DFT results

When ZrMgN2 in I41/amd, no. 141 is calculated with WC (remark: doubtful: it includes the strain energy of another functional's geometry), the formation energy per atom is -1.52 eV per atom. We ran MACE-MPA-0 (machine-learned potential) on CuNa5O2Te in P4/mmm, no. 123 and found that its formation energy per atom is -1.14 eV per atom. We ran SevenNet-l3i5 (machine-learned potential) on Ga3RhCa4 in Pmm2, no. 25 and found that its formation energy per atom is -0.52 eV per atom. We ran r2SCAN on AuRb2Cs3SbP in R3m, no. 160 and found that its formation energy per atom is -0.54 eV per atom. We ran PET-OMAD-S (machine-learned potential) on W2Ti2S3Te5 in P3m1 (remark: doubtful: it includes the strain energy of another functional's geometry) and found that its formation energy per atom is -0.56 eV per atom. We ran vdW-DF-cx on Cu4PbCaO6 in Pmm2, no. 25 (remark: doubtful: it includes the strain energy of another functional's geometry) and found that its formation energy per atom is -1.11 eV per atom. When CaMgS2 in Pmmn is calculated with PBEsol, the formation energy per atom is -1.67 eV per atom. When Co8Nb in I4/mmm, no. 139 is calculated with BEEF-vdW (remark: doubtful: it includes the strain energy of another functional's geometry), the formation energy per atom is 0.03 eV per atom. When CaZnSeTe in R3m is calculated with AM05, the formation energy per atom is -0.83 eV per atom. When TaAl2NaO6 in R-3, no. 148 is calculated with PBEsol, the formation energy per atom is -2.77 eV per atom. We ran SevenNet-l3i5 (machine-learned potential) on Mn2HfP2 in I4/mmm, no. 139 (remark: doubtful: it relaxed to a cell whose proportions differ from the given one's by over 8%) and found that its formation energy per atom is -0.85 eV per atom. We ran BEEF-vdW on ZnAs2Te in R3m, no. 160 and found that its formation energy per atom is -0.09 eV per atom. When SnGaZnAs3 in Imm2, no. 44 is calculated with HSE06, the formation energy per atom is -0.29 eV per atom. We ran HSE06 on PdZrSi in P63mc, no. 186 (remark: doubtful: it includes the strain energy of another functional's geometry) and found that its formation energy per atom is -1.03 eV per atom. We ran r²SCAN+D3(BJ) on Cu2As2O2SSe in P4mm, no. 99 and found that its formation energy per atom is -0.40 eV per atom. When Ag2Zn3Tl3 in R32 is calculated with HSE06, the formation energy per atom is 0.16 eV per atom. We ran r2SCAN on ordered Mg0.5Zn0.5S in R3m, no. 160 and found that its formation energy per atom is -1.32 eV per atom. We ran RPA@r²SCAN on KInSe2 in R-3m (remark: doubtful: it includes the strain energy of another functional's geometry) and found that its formation energy per atom is -1.04 eV per atom. We ran PET-MAD-S 1.6 (machine-learned potential) on In2YKCl6 in R3, no. 146 (R3 configuration, 70% heteroatomic pairs) (remark: doubtful: it relaxed to a cell whose proportions differ from the given one's by over 8%) and found that its formation energy per atom is -1.91 eV per atom. When CaBa2Te3 in P-3m1, no. 164 is calculated with RPA@r²SCAN, the formation energy per atom is -2.01 eV per atom. We ran RPA@r²SCAN on Sn2PbS3 in P-3m1, no. 164 and found that its formation energy per atom is -0.55 eV per atom. We ran PET-MAD-S 1.6 (machine-learned potential) on Zn2Pb3Te5 in R-3m, no. 166 and found that its formation energy per atom is -0.39 eV per atom. We ran PBEsol on InZnAu6Sc8 in C2/m, no. 12 and found that its formation energy per atom is -0.73 eV per atom. When BiSc2S in R-3m, no. 166 is calculated with BLYP (remark: doubtful: it includes the strain energy of another functional's geometry), the formation energy per atom is -1.17 eV per atom.